DFT results

Task: estimate the hybrid DFT (HSE06) result for interstitial B in alpha-quartz SiO2 (P3221) (net spin 1 μB at charge +2 and 0 μB at charge +1, in a metastable form at charge +2) (remark: one charge is never the lowest (negative U); such values missed their lab check).
Answer: Franck–Condon shift dFC in charge state +2, from the geometry of charge state +1 1.79 eV, electron–phonon coupling strength (Huang–Rhys factor) in charge state +2, from the geometry of charge state +1 53, accepting-mode phonon energy ħΩ for charge state +2, along the +2/+1 configuration coordinate 29 meV, Franck–Condon shift dFC in charge state +1, from the geometry of charge state +2 2.40 eV, electron–phonon coupling strength (Huang–Rhys factor) in charge state +1, from the geometry of charge state +2 56 and accepting-mode phonon energy ħΩ for charge state +1, along the +2/+1 configuration coordinate 39 meV

Q: What does DFT (r2SCAN) give for the carbon–vacancy complex (C_O–V_O) in baddeleyite-type HfO2 (O sites: CN = 4 to Hf, d_avg = 2.20 Å, and CN = 3 to Hf, d_avg = 2.08 Å, M = 0 μB (q = +2), 1 μB (q = +1), metastable at q = +2) (remark: one charge is never the lowest (negative U); a lower electronic state was found; the host also self-traps holes; such energies were too low in their lab check)?
A: The vertical photoionisation energy for hole release from charge state +2 is 4.16 eV.